palladium (Pd) / r2SCAN / a: 3.911 Å / density: 11.81 g cm⁻³ / average nearest-neighbour interatomic distance: 2.766 Å / shortest Pd–neighbor distance in the first coordination shell: 2.766 Å / largest Pd–ligand distance in the first coordination shell: 2.766 Å [experiment: a = 3.89 Å (native mineral), density = 12 g/cm³ (near STP)]
ordered Mg₀.₅Zn₀.₅O (P4/mmm, #123), ε_[110] = +3%, uniaxial / PBEsol / a: 3.036 Å / c-axis length: 4.204 Å / density: 5.218 g cm⁻³ / average nearest-neighbour interatomic distance: 2.102 Å / shortest Zn–neighbor distance in the first coordination shell: 2.102 Å / largest Zn–ligand distance in the first coordination shell: 2.188 Å